Relaxed structures from a DFT study of an ordered monolayer of the alcohol C18H38O (R-OH → RO* + ½ H2, R = octadecyl) on bare Ir(111)

They can include metastable forms, forms that only their symmetry keeps from distorting, and reference structures, such as a clean host or a free molecule. Many lattices were held, and may come from another functional. Learned potentials proposed many of the starting structures, and made any amorphous part.

A slab (18 C, 37 H, 12 Ir and 1 O atoms), relaxed in rev-vdW-DF2 with the first 6 atoms held:
68
Lattice="-4.0664 -2.3477 0 0 -4.6954 0 0 0 48" pbc="T T F"
Ir -2.711 -3.13 1
Ir 0 -3.13 1
Ir -1.355 -0.783 1
Ir -1.355 -3.913 3.213
Ir -2.711 -1.565 3.213
Ir 0 -1.565 3.213
Ir -2.687 -4.701 5.438
Ir -1.347 -2.332 5.437
Ir -0.001 -0.002 5.423
Ir -4.066 -5.479 7.597
Ir -2.706 -3.132 7.598
Ir -1.375 -0.801 7.737
O -1.246 -0.723 9.709
H -3.239 -5.548 10.333
H -2.344 -2.399 10.311
C -2.239 -1.309 10.535
C -1.786 -1.07 11.97
H -1.661 -4.675 12.106
H -0.777 -1.512 12.081
H -2.837 -2.712 12.935
H -3.717 -5.871 12.966
C -2.706 -1.619 13.059
C -2.131 -1.317 14.444
H -1.993 -4.917 14.542
H -1.113 -1.751 14.51
H -3.097 -2.917 15.549
H -3.98 -6.079 15.579
C -2.962 -1.819 15.624
H -2.176 -5.068 17.024
H -1.29 -1.9 16.993
C -2.312 -1.471 16.963
H -3.231 -3.044 18.14
H -0.043 -3.858 18.172
C -3.091 -1.946 18.19
H -2.261 -5.171 19.54
H -1.379 -2.005 19.513
C -2.401 -1.574 19.502
H -3.293 -3.125 20.727
H -0.105 -3.939 20.75
C -3.152 -2.026 20.754
H -1.414 -2.067 22.044
C -2.435 -1.633 22.045
H -2.292 -5.23 22.062
H -0.117 -3.977 23.322
H -3.307 -3.164 23.307
C -3.164 -2.065 23.316
H -2.29 -5.254 24.601
H -1.412 -2.092 24.588
C -2.432 -1.658 24.595
H -0.108 -3.995 25.878
H -3.296 -3.181 25.871
C -3.155 -2.081 25.874
H -2.284 -5.261 27.15
H -1.401 -2.096 27.146
C -2.423 -1.665 27.149
H -0.102 -4.002 28.427
H -3.284 -3.184 28.43
C -3.147 -2.083 28.428
H -2.283 -5.255 29.7
H -1.401 -2.091 29.71
C -2.422 -1.659 29.705
H -0.107 -3.988 30.97
H -3.294 -3.17 30.983
C -3.154 -2.072 30.982
H -2.308 -5.242 32.295
H -1.42 -2.087 32.309
C -2.429 -1.643 32.257
H -2.978 -1.952 33.16

A slab (18 C, 37 H, 12 Ir and 1 O atoms), relaxed in rev-vdW-DF2 with the first 6 atoms held:
68
Lattice="-4.0664 -2.3477 0 0 -4.6954 0 0 0 48" pbc="T T F"
Ir -2.711 -3.13 1
Ir 0 -3.13 1
Ir -1.355 -0.783 1
Ir -1.355 -3.913 3.213
Ir -2.711 -1.565 3.213
Ir 0 -1.565 3.213
Ir -4.055 -2.345 5.381
Ir -2.711 -4.665 5.459
Ir -1.331 -2.366 5.462
Ir -1.33 -0.768 7.561
Ir -4.061 -5.499 7.681
Ir -2.718 -3.124 7.681
O -3.435 -1.992 9.392
H -2.502 -5.106 10.396
H -1.589 -1.947 10.381
C -2.601 -1.51 10.475
H -0.213 -3.824 11.817
H -3.395 -3.013 11.79
C -3.263 -1.914 11.783
H -2.321 -5.073 12.992
H -1.448 -1.916 12.972
C -2.465 -1.476 13.013
H -3.288 -2.976 14.338
C -3.144 -1.877 14.322
H -0.096 -3.79 14.352
H -2.231 -5.048 15.562
H -1.361 -1.892 15.554
C -2.378 -1.451 15.574
H -0.035 -3.765 16.883
H -3.229 -2.954 16.879
C -3.083 -1.855 16.869
H -2.184 -5.031 18.125
H -1.318 -1.876 18.124
C -2.334 -1.434 18.133
H -0.005 -3.756 19.426
H -3.19 -2.94 19.43
C -3.05 -1.84 19.421
H -2.174 -5.01 20.687
H -1.294 -1.848 20.688
C -2.315 -1.415 20.691
H -4.059 -6.095 21.974
H -3.176 -2.93 21.976
C -3.037 -1.83 21.973
H -2.173 -5.003 23.248
C -2.311 -1.408 23.25
H -1.289 -1.838 23.252
H -4.061 -6.09 24.524
H -3.178 -2.926 24.527
C -3.039 -1.826 24.527
H -2.17 -5.004 25.806
H -1.297 -1.845 25.812
C -2.316 -1.408 25.807
H -0.004 -3.733 27.075
H -3.197 -2.921 27.079
C -3.052 -1.822 27.081
H -2.185 -5.005 28.365
H -1.312 -1.846 28.369
C -2.33 -1.408 28.364
H -0.018 -3.732 29.633
H -3.213 -2.921 29.637
C -3.066 -1.823 29.638
H -2.19 -5.007 30.911
H -1.329 -1.852 30.922
C -2.343 -1.408 30.919
H -0.031 -3.717 32.217
H -3.215 -2.912 32.241
C -3.09 -1.817 32.189
H -2.556 -1.496 33.097

A slab (18 C, 37 H, 12 Ir and 1 O atoms), relaxed in rev-vdW-DF2 with the first 6 atoms held:
68
Lattice="-4.0664 -2.3477 0 0 -4.6954 0 0 0 48" pbc="T T F"
Ir -2.711 -3.13 1
Ir 0 -3.13 1
Ir -1.355 -0.783 1
Ir -1.355 -3.913 3.213
Ir -2.711 -1.565 3.213
Ir 0 -1.565 3.213
Ir -2.695 -4.708 5.437
Ir -1.35 -2.35 5.418
Ir -0.006 -0.013 5.442
Ir -4.04 -5.48 7.616
Ir -2.696 -3.137 7.588
Ir -1.336 -0.792 7.723
H -0.151 -2.738 9.673
O -1.151 -0.884 9.721
H -1.839 -2.778 10.262
C -0.927 -2.134 10.296
H -3.507 -3.715 11.626
C -0.366 -1.965 11.699
H -3.424 -6.217 11.839
H -1.087 -1.363 12.283
C -0.078 -3.272 12.427
H -1.001 -3.878 12.488
H -2.675 -4.745 13.745
C -3.598 -5.352 13.83
H -2.573 -2.541 14.138
H -0.253 -2.37 14.38
C -3.297 -6.59 14.668
H -0.152 -0.15 14.778
H -1.832 -5.625 15.932
C -2.755 -6.225 16.051
H -1.724 -3.387 16.492
H -3.48 -5.556 16.553
C -2.462 -2.714 16.969
H -3.383 -3.315 17.098
H -1.026 -1.674 18.207
C -1.95 -2.269 18.34
H -2.687 -1.576 18.791
H -0.913 -4.09 18.897
C -1.677 -3.408 19.319
H -2.594 -4.018 19.438
H -0.301 -2.305 20.574
C -1.222 -2.909 20.69
H -1.984 -2.214 21.092
H -0.192 -4.706 21.327
C -0.972 -4.019 21.709
H -1.889 -4.631 21.813
H -3.704 -5.23 22.979
C -0.56 -3.488 23.081
H -1.335 -2.787 23.448
H -3.607 -2.919 23.791
C -0.333 -4.573 24.133
H -1.249 -5.188 24.229
H -3.108 -5.738 25.404
C -4.03 -6.345 25.499
H -0.755 -3.29 25.817
H -3.025 -3.398 26.299
C -3.834 -2.7 26.591
H -0.683 -0.971 26.673
H -2.597 -6.17 27.877
C -3.516 -2.088 27.955
H -0.258 -3.73 28.232
H -2.521 -3.811 28.795
C -3.341 -3.121 29.067
H -0.184 -1.399 29.127
C -3.059 -2.494 30.431
H -2.14 -1.885 30.407
H -3.884 -6.527 30.741
H -2.934 -3.261 31.211

A slab (36 C, 74 H, 28 Ir and 2 O atoms), relaxed in rev-vdW-DF2 with the first 14 atoms held:
140
Lattice="-9.4882 -2.3477 0 0 -4.6954 0 0 0 48" pbc="T T F"
Ir -6.777 -5.478 1
Ir -4.066 -5.478 1
Ir -8.133 -3.13 1
Ir -5.422 -3.13 1
Ir -2.711 -3.13 1
Ir 0 -3.13 1
Ir -1.355 -0.783 1
Ir -8.133 -6.261 3.213
Ir -6.777 -3.913 3.213
Ir -4.066 -3.913 3.213
Ir -1.355 -3.913 3.213
Ir -5.422 -1.565 3.213
Ir -2.711 -1.565 3.213
Ir 0 -1.565 3.213
Ir -8.124 -4.695 5.413
Ir -5.406 -4.704 5.432
Ir -0.006 -4.696 5.393
Ir -4.067 -2.344 5.438
Ir -1.362 -2.349 5.408
Ir -2.703 -4.716 5.474
Ir -6.797 -2.367 5.456
Ir -6.785 -5.478 7.615
Ir -5.44 -3.137 7.605
Ir -2.717 -3.131 7.609
Ir -0.004 -3.141 7.553
Ir -4.069 -5.483 7.716
Ir -8.16 -3.123 7.686
Ir -1.34 -0.783 7.677
O -0.079 -0.788 9.428
H -6.288 -5.628 9.737
O -4.21 -5.414 9.73
H -9.271 -5.2 9.788
H -5.347 -2.445 9.924
C -5.327 -1.353 10.231
C -0.057 -1.906 10.335
H -2.112 -2.56 10.365
H -8.714 -4.052 11.041
C -1.371 -2.128 11.069
H -1.787 -1.157 11.396
C -5.45 -5.935 11.738
H -6.723 -2.979 11.695
H -0.659 -3.99 11.913
H -7.6 -6.168 11.977
H -5.499 -4.871 12.034
C -6.67 -2.014 12.238
H -4.53 -1.657 12.183
H -3.144 -3.934 12.305
C -1.158 -3.066 12.266
C -2.445 -3.439 13.009
H -0.456 -2.591 12.979
H -2.949 -2.514 13.349
H -7.809 -4.092 13.61
C -6.62 -2.296 13.735
H -1.704 -0.581 13.891
H -5.663 -2.802 13.969
H -8.736 -2.651 14.054
C -2.196 -4.341 14.224
C -7.772 -3.169 14.223
H -6.607 -6.039 14.3
H -4.187 -5.193 14.352
H -1.473 -3.844 14.9
C -3.459 -4.691 15.018
H -3.95 -3.757 15.356
H -8.805 -5.365 15.567
C -7.637 -3.55 15.694
H -6.664 -4.056 15.849
H -2.677 -1.814 15.899
H -0.245 -1.596 16.065
C -8.759 -4.454 16.197
C -3.186 -0.888 16.234
H -7.601 -2.631 16.312
H -5.157 -1.782 16.36
H -2.47 -5.072 16.907
C -4.441 -1.264 17.028
H -4.953 -5.037 17.365
H -0.265 -4.325 17.549
C -8.585 -4.857 17.659
H -7.609 -5.367 17.783
H -3.626 -3.069 17.904
H -1.186 -2.904 18.059
C -0.21 -3.415 18.178
C -4.15 -2.152 18.242
H -8.531 -3.946 18.286
H -6.108 -3.071 18.358
H -3.441 -1.631 18.915
C -5.399 -2.551 19.032
H -5.923 -1.638 19.377
H -1.187 -0.942 19.536
C -0.02 -3.82 19.638
H -8.532 -6.677 19.753
H -4.576 -4.36 19.892
H -2.107 -4.217 20.048
C -1.13 -4.727 20.164
C -5.1 -3.447 20.237
H -9.45 -5.257 20.267
H -7.055 -4.372 20.356
H -4.39 -2.929 20.912
C -6.345 -3.852 21.029
H -6.87 -2.941 21.378
H -2.112 -2.248 21.525
C -0.938 -0.435 21.625
H -9.451 -3.296 21.739
H -5.519 -5.663 21.881
H -3.026 -0.822 22.033
C -6.038 -4.749 22.23
C -2.051 -1.337 22.152
H -0.875 -4.22 22.253
H -7.996 -5.667 22.37
H -5.321 -4.231 22.898
C -7.278 -5.147 23.033
H -7.796 -4.233 23.384
H -3.037 -3.556 23.5
C -1.868 -1.742 23.614
H -0.895 -2.258 23.734
H -6.45 -2.262 23.886
H -3.961 -2.13 23.987
C -2.989 -2.644 24.127
C -6.959 -6.037 24.236
H -1.81 -0.833 24.243
H -8.908 -2.269 24.418
H -6.231 -5.519 24.89
C -8.187 -6.422 25.061
H -8.708 -5.503 25.394
H -4.012 -4.854 25.468
C -2.837 -3.047 25.593
H -1.873 -3.571 25.735
H -7.34 -3.507 25.947
H -4.939 -3.416 25.909
C -3.979 -3.936 26.085
H -2.786 -2.137 26.222
C -7.854 -2.586 26.282
H -0.332 -1.163 26.497
H -7.126 -2.047 26.918
C -9.086 -2.956 27.107
H -0.101 -4.401 27.493
C -3.864 -4.311 27.562
H -2.922 -4.847 27.764
H -4.695 -4.96 27.882
H -8.824 -3.589 27.97
H -3.876 -3.411 28.199

A slab (36 C, 74 H, 28 Ir and 2 O atoms), relaxed in rev-vdW-DF2 with the first 14 atoms held:
140
Lattice="-9.4882 -2.3477 0 0 -4.6954 0 0 0 48" pbc="T T F"
Ir -6.777 -5.478 1
Ir -4.066 -5.478 1
Ir -8.133 -3.13 1
Ir -5.422 -3.13 1
Ir -2.711 -3.13 1
Ir 0 -3.13 1
Ir -1.355 -0.783 1
Ir -8.133 -6.261 3.213
Ir -6.777 -3.913 3.213
Ir -4.066 -3.913 3.213
Ir -1.355 -3.913 3.213
Ir -5.422 -1.565 3.213
Ir -2.711 -1.565 3.213
Ir 0 -1.565 3.213
Ir -8.13 -4.699 5.41
Ir -2.711 -4.669 5.445
Ir -6.771 -2.357 5.423
Ir -4.078 -2.349 5.43
Ir -1.362 -2.344 5.402
Ir -0.026 -0.013 5.45
Ir -5.405 -4.695 5.475
Ir -9.454 -5.491 7.616
Ir -6.801 -5.478 7.601
Ir -4.097 -5.471 7.623
Ir -8.145 -3.143 7.62
Ir -2.701 -3.15 7.62
Ir -1.306 -0.772 7.643
Ir -5.448 -3.139 7.702
O -2.709 -1.599 9.152
O -5.472 -3.318 9.704
H -7.5 -2.804 9.822
C -6.559 -2.819 10.447
H -1.48 -3.494 10.469
C -2.728 -1.758 10.593
H -6.368 -1.756 10.722
H -3.677 -2.274 10.824
H -0.595 -2.005 10.843
H -2.744 -0.74 11.026
C -1.527 -2.561 11.065
H -7.292 -4.636 11.317
C -6.82 -3.697 11.665
H -4.833 -4.511 11.782
H -7.562 -3.187 12.308
H -0.422 -4.703 12.409
C -5.562 -4.032 12.461
C -1.614 -2.904 12.557
H -2.575 -3.417 12.757
H -5.085 -3.099 12.82
H -8.989 -5.618 12.877
C -0.464 -3.792 13.038
H -1.635 -1.974 13.158
H -6.373 -5.857 13.281
C -5.844 -4.954 13.643
H -3.89 -1.183 13.681
H -6.539 -4.458 14.348
C -4.581 -5.377 14.388
H -8.909 -3.661 14.376
C -0.593 -4.194 14.511
H -1.565 -4.704 14.665
H -4.045 -4.476 14.747
H -7.982 -2.241 14.872
C -8.954 -2.753 15.009
H -0.63 -3.281 15.137
H -5.4 -2.506 15.207
H -2.911 -2.54 15.613
C -4.863 -1.607 15.567
H -5.554 -5.799 16.271
H -7.944 -4.985 16.346
C -3.603 -2.034 16.315
C -9.11 -3.166 16.475
H -0.596 -1.328 16.61
H -3.066 -1.134 16.673
H -7.015 -3.568 16.849
C -7.99 -4.078 16.98
H -9.154 -6.953 17.108
H -4.427 -3.856 17.139
C -3.894 -2.954 17.498
H -1.942 -3.887 17.568
H -4.592 -2.447 18.192
H -6.982 -6.31 18.318
C -2.64 -3.376 18.26
C -8.152 -4.492 18.444
H -9.125 -5.005 18.575
H -2.107 -2.472 18.615
H -6.056 -4.889 18.819
C -7.03 -5.401 18.95
H -3.467 -5.193 19.093
H -8.2 -3.585 19.078
C -2.938 -4.286 19.449
H -0.986 -0.519 19.543
H -3.644 -3.775 20.133
C -1.69 -4.699 20.225
H -6.013 -2.929 20.294
C -7.192 -5.812 20.415
H -8.164 -6.328 20.547
H -1.161 -3.791 20.577
H -5.097 -1.503 20.798
C -6.068 -2.02 20.925
H -7.244 -4.903 21.046
H -2.521 -1.815 21.069
C -1.993 -0.906 21.42
H -0.04 -1.833 21.522
H -2.699 -5.085 22.1
C -0.746 -1.315 22.201
H -5.053 -4.241 22.283
C -6.237 -2.431 22.389
H -7.208 -2.948 22.515
H -0.217 -0.405 22.548
H -4.144 -2.812 22.792
C -5.115 -3.33 22.911
H -6.294 -6.216 23.019
H -1.579 -3.12 23.056
C -1.046 -2.212 23.4
H -8.587 -5.494 23.491
H -1.747 -1.69 24.081
C -9.283 -4.969 24.174
H -4.081 -5.523 24.303
C -5.299 -3.734 24.375
H -6.264 -4.266 24.489
H -8.748 -4.059 24.51
H -3.208 -4.074 24.814
C -4.172 -4.609 24.922
H -5.382 -2.821 24.996
H -0.629 -4.416 25.052
C -0.083 -3.51 25.383
H -7.641 -2.127 25.45
C -8.31 -6.275 26.139
H -0.768 -2.981 26.075
H -3.084 -2.075 26.345
H -7.756 -5.367 26.444
C -4.369 -5.007 26.386
H -5.318 -5.566 26.485
C -3.214 -1.151 26.934
H -2.264 -0.593 26.89
H -4.488 -4.093 26.997
H -9.142 -3.359 27.092
C -8.6 -2.439 27.369
H -7.672 -2.739 27.883
H -3.382 -1.444 27.983
H -9.225 -6.589 28.096

A slab (36 C, 74 H, 28 Ir and 2 O atoms), relaxed in rev-vdW-DF2 with the first 14 atoms held:
140
Lattice="-9.4882 -2.3477 0 0 -4.6954 0 0 0 48" pbc="T T F"
Ir -6.777 -5.478 1
Ir -4.066 -5.478 1
Ir -8.133 -3.13 1
Ir -5.422 -3.13 1
Ir -2.711 -3.13 1
Ir 0 -3.13 1
Ir -1.355 -0.783 1
Ir -8.133 -6.261 3.213
Ir -6.777 -3.913 3.213
Ir -4.066 -3.913 3.213
Ir -1.355 -3.913 3.213
Ir -5.422 -1.565 3.213
Ir -2.711 -1.565 3.213
Ir 0 -1.565 3.213
Ir -8.133 -4.693 5.402
Ir -5.418 -4.678 5.441
Ir -2.698 -4.698 5.438
Ir -0.007 -4.695 5.421
Ir -6.757 -2.351 5.446
Ir -4.076 -2.349 5.421
Ir -1.356 -2.331 5.433
Ir -9.478 -5.469 7.607
Ir -6.804 -5.457 7.603
Ir -4.069 -5.468 7.607
Ir -8.129 -3.138 7.604
Ir -2.712 -3.116 7.586
Ir -5.434 -3.103 7.736
Ir -1.356 -0.771 7.7
O -5.41 -2.985 9.729
H -4.24 -1.219 9.723
O -1.486 -0.648 9.685
H -0.221 -3.671 9.809
H -8.218 -3.304 10.113
C -0.584 -4.557 10.42
C -4.743 -1.961 10.433
H -2.882 -2.973 10.71
C -8.888 -2.996 10.95
H -5.486 -6.044 10.987
H -1.147 -4.117 11.267
H -9.278 -3.931 11.397
C -3.686 -2.561 11.35
H -7.532 -6.091 11.487
H -2.583 -0.772 11.841
H -4.148 -3.422 11.869
C -8.106 -2.199 11.987
H -6.441 -3.566 12.182
C -3.099 -1.585 12.374
H -8.819 -6.379 12.662
H -1.346 -2.79 12.74
C -7.186 -3.07 12.834
H -3.913 -1.112 12.955
H -7.784 -3.883 13.291
C -2.132 -2.284 13.332
H -5.875 -1.479 13.488
H -0.841 -0.614 13.835
H -2.67 -3.093 13.865
C -6.488 -2.282 13.937
H -4.877 -3.696 14.241
C -1.445 -1.38 14.358
H -7.252 -6.457 14.55
H -9.298 -5.095 14.718
C -5.621 -3.143 14.849
H -2.204 -0.822 14.941
H -6.25 -3.917 15.33
C -0.553 -2.179 15.311
H -4.255 -1.574 15.436
H -1.168 -2.943 15.826
H -8.662 -2.943 15.851
C -4.9 -2.332 15.921
H -3.328 -3.772 16.28
C -9.306 -3.688 16.357
H -5.644 -1.757 16.508
H -7.73 -5.126 16.713
C -4.061 -3.184 16.868
H -0.552 -0.754 16.945
C -8.459 -4.538 17.305
H -4.711 -3.929 17.367
H -2.672 -1.621 17.42
H -9.107 -5.283 17.805
H -7.055 -2.986 17.867
C -3.323 -2.363 17.921
H -1.759 -3.809 18.288
C -7.711 -3.727 18.364
H -4.057 -1.771 18.504
H -6.152 -5.186 18.722
C -2.489 -3.214 18.873
H -8.439 -3.135 18.954
C -6.878 -4.59 19.311
H -3.142 -3.954 19.376
H -1.092 -1.654 19.423
H -7.535 -5.329 19.81
H -5.47 -3.043 19.871
C -1.745 -2.394 19.925
H -0.183 -3.844 20.286
C -6.127 -3.782 20.369
H -2.475 -1.801 20.511
H -4.567 -5.237 20.735
C -0.912 -3.251 20.874
H -6.854 -3.186 20.958
C -5.296 -4.642 21.321
H -8.998 -4.047 21.439
H -1.567 -3.992 21.372
H -5.953 -5.381 21.819
H -3.897 -3.086 21.881
C -0.167 -2.441 21.933
H -8.098 -6.246 22.291
C -4.551 -3.828 22.379
H -0.897 -1.848 22.521
H -2.978 -5.268 22.75
C -8.829 -5.656 22.88
H -5.282 -3.235 22.965
C -3.717 -4.683 23.333
H -0.001 -4.052 23.367
H -7.432 -4.109 23.469
H -4.37 -5.43 23.824
H -2.335 -3.117 23.909
C -8.089 -4.857 23.952
H -6.515 -6.3 24.302
C -2.988 -3.864 24.4
H -8.823 -4.273 24.543
H -1.412 -0.602 24.786
C -7.263 -5.732 24.893
H -3.73 -3.279 24.979
H -7.918 -6.494 25.358
C -2.158 -4.714 25.362
H -5.894 -4.181 25.522
H -0.784 -3.148 25.942
H -2.812 -0.765 25.851
C -6.546 -4.942 25.989
C -1.439 -3.892 26.433
H -4.966 -1.705 26.359
H -7.295 -4.378 26.578
H -9.347 -2.989 26.85
C -5.722 -5.828 26.923
H -2.187 -3.307 27.003
C -0.617 -4.749 27.395
H -6.363 -1.862 27.446
H -5.193 -5.235 27.686
H -1.258 -0.769 27.937
H -0.09 -4.134 28.141

A slab (18 C, 37 H, 16 Ir and 1 O atoms), relaxed in rev-vdW-DF2 with the first 8 atoms held:
72
Lattice="-5.4218 0 0 0 -4.6954 0 0 0 48" pbc="T T F"
Ir -2.711 -3.13 1
Ir 0 -3.13 1
Ir -4.066 -0.783 1
Ir -1.355 -0.783 1
Ir -4.066 -3.913 3.213
Ir -1.355 -3.913 3.213
Ir -2.711 -1.565 3.213
Ir 0 -1.565 3.213
Ir -4.062 -2.347 5.409
Ir -1.349 -2.337 5.43
Ir -2.694 -0.003 5.437
Ir -0.01 -0.004 5.436
Ir -5.403 -3.117 7.6
Ir -2.721 -3.122 7.607
Ir -4.048 -0.782 7.598
Ir -1.339 -0.782 7.708
O -1.087 -0.697 9.691
H -2.753 -3.039 9.938
H -0.365 -2.647 9.965
C -1.003 -1.868 10.474
C -2.364 -2.461 10.818
H -3.078 -1.628 10.97
H -0.469 -1.579 11.404
H -4.197 -4.403 11.637
H -1.675 -4.237 11.832
C -2.33 -3.373 12.04
C -3.714 -3.856 12.472
H -4.361 -2.978 12.669
H -1.861 -2.826 12.883
H -0.171 -0.988 13.442
H -3.062 -0.944 13.513
C -3.666 -0.041 13.722
C -5.041 -0.456 14.242
H -3.124 -4.196 14.524
H -0.219 -4.247 14.465
H -1.461 -2.327 15.177
H -4.361 -2.24 15.263
C -4.978 -1.346 15.483
C -0.93 -1.785 15.986
H -1.548 -0.892 16.202
H -4.445 -0.808 16.293
H -2.768 -3.665 16.915
H -0.246 -3.563 17.017
C -0.869 -2.673 17.229
C -2.244 -3.119 17.726
H -2.867 -2.227 17.936
H -0.346 -2.128 18.041
H -4.082 -0.301 18.668
H -1.56 -0.197 18.763
C -2.183 -4.001 18.973
C -3.557 -4.445 19.474
H -4.18 -3.554 19.682
H -1.658 -3.453 19.781
H -5.381 -1.635 20.435
H -2.86 -1.515 20.516
C -3.487 -0.626 20.724
C -4.855 -1.078 21.236
H -0.06 -0.19 21.445
H -2.962 -0.072 21.527
H -1.231 -2.984 22.216
H -4.139 -2.834 22.281
C -4.771 -1.949 22.489
C -0.712 -2.407 23.008
H -1.348 -1.522 23.2
H -4.246 -1.388 23.288
H -2.534 -4.29 24.024
H -5.418 -4.141 24.086
C -0.629 -3.254 24.278
C -2.001 -3.696 24.786
H -2.634 -2.825 25.023
H -0.11 -2.676 25.065
H -1.922 -4.312 25.696

A slab (18 C, 37 H, 16 Ir and 1 O atoms), relaxed in rev-vdW-DF2 with the first 8 atoms held:
72
Lattice="2.7109 4.6954 0 -2.7109 4.6954 0 0 0 48" pbc="T T F"
Ir 0 1.565 1
Ir -1.355 3.913 1
Ir 1.355 3.913 1
Ir 0 6.261 1
Ir 0 3.13 3.213
Ir -1.355 5.478 3.213
Ir 1.356 5.478 3.213
Ir 0 7.826 3.213
Ir 0 4.7 5.432
Ir 2.708 4.697 5.418
Ir -1.354 7.04 5.43
Ir 1.339 7.034 5.443
Ir -0.006 1.558 7.611
Ir -1.346 3.928 7.599
Ir 1.361 3.921 7.618
Ir -0.002 6.279 7.718
H 1.757 3.549 9.695
O -0.021 6.36 9.727
H -0.014 1.744 9.965
C -0.795 7.33 10.375
C 0.55 2.156 10.841
H -0.031 3.041 11.169
H -0.202 7.716 11.231
H -1.617 4.889 11.555
H 1.287 5.106 11.748
C 0.617 1.111 11.951
C 1.958 5.479 12.546
H -1.424 6.175 12.753
H 1.492 6.417 12.909
H -0.19 8.244 13.358
H 0.001 3.741 13.502
C 2.028 4.48 13.701
C 0.663 4.138 14.297
H -0.027 0.19 14.496
H 0.179 5.069 14.654
H 1.221 2.203 15.09
H -1.291 2.403 15.259
C 0.738 3.135 15.447
C -0.624 2.796 16.051
H 1.403 3.532 16.239
H -1.104 3.727 16.415
H -0.069 0.855 16.833
H 0.133 5.755 17.021
C -0.545 1.787 17.197
C 0.806 6.145 17.809
H 0.126 2.178 17.986
H 0.331 7.076 18.178
H 1.368 4.203 18.582
H -1.142 4.408 18.777
C 0.891 5.133 18.952
C -0.466 4.792 19.566
H 1.565 5.522 19.74
H -0.94 5.721 19.942
H 0.097 2.845 20.326
H 0.301 7.734 20.527
C -0.381 3.773 20.702
C -1.738 3.428 21.315
H 0.293 4.158 21.492
H -2.216 4.356 21.687
H 1.539 6.181 22.084
H -0.967 6.369 22.293
C 1.062 7.109 22.456
C -0.293 6.769 23.075
H -0.974 2.803 23.243
H -0.773 7.699 23.439
H 0.27 4.836 23.863
H -2.253 5.034 24.089
C -0.203 5.768 24.228
C -1.564 5.446 24.844
H 0.475 6.169 25.004
H 0.676 1.659 25.257
H -1.48 4.711 25.66

A slab (18 C, 37 H, 16 Ir and 1 O atoms), relaxed in rev-vdW-DF2 with the first 8 atoms held:
72
Lattice="2.7109 4.6954 0 -2.7109 4.6954 0 0 0 48" pbc="T T F"
Ir 0 1.565 1
Ir -1.355 3.913 1
Ir 1.355 3.913 1
Ir 0 6.261 1
Ir 0 3.13 3.213
Ir -1.355 5.478 3.213
Ir 1.356 5.478 3.213
Ir 0 7.826 3.213
Ir 0.001 0.002 5.415
Ir -1.35 2.347 5.415
Ir 0.001 4.697 5.414
Ir -1.326 7.06 5.483
Ir 0.031 1.574 7.597
Ir -1.396 3.885 7.59
Ir 1.326 3.922 7.684
Ir 0.001 6.229 7.681
O 0.587 5.086 9.427
H -0.22 1.192 9.838
H 0.799 7.655 10.233
C 1.521 5.645 10.361
C 0.993 6.902 11.025
H 1.751 4.85 11.098
H 0.257 2.918 11.529
H 0.022 6.687 11.509
H -1.266 4.843 11.876
C -0.716 2.762 12.038
C -1.168 4.078 12.67
H -0.535 2.014 12.834
H -2.18 3.949 13.104
H 0.796 4.705 13.33
H -0.748 6.673 13.642
C -0.218 4.575 13.759
C -0.661 5.884 14.413
H -0.116 3.795 14.539
H -1.681 5.756 14.829
H 1.304 6.461 15.111
H -0.194 8.464 15.376
C 0.28 6.357 15.521
C -0.146 7.68 16.156
H 0.347 5.577 16.304
H 1.533 2.886 16.549
H -0.896 3.526 16.895
H 0.347 0.863 17.117
C -1.932 3.444 17.282
C -2.344 4.778 17.903
H 0.814 7.362 18.071
H 2.037 4.702 18.276
H -0.388 5.29 18.674
H 0.884 2.654 18.856
C -1.431 5.229 19.042
C 0.879 1.879 19.647
H -1.425 4.456 19.835
H -0.169 1.821 20.004
H 0.119 7.063 20.446
H 1.419 4.447 20.603
C -0.931 7.017 20.799
C 1.389 3.673 21.395
H -0.945 6.246 21.594
H 0.335 3.632 21.734
H -2.088 4.133 22.225
H -0.759 1.538 22.364
C 2.278 4.102 22.562
C 1.898 5.459 23.153
H -0.472 8.027 23.355
H 0.838 5.433 23.476
H -1.591 5.9 24.016
H -0.268 3.33 24.154
C 0.061 1.18 24.337
C -0.334 2.538 24.917
H 0.001 0.405 25.123
H -1.374 2.523 25.286
H 0.315 2.827 25.759
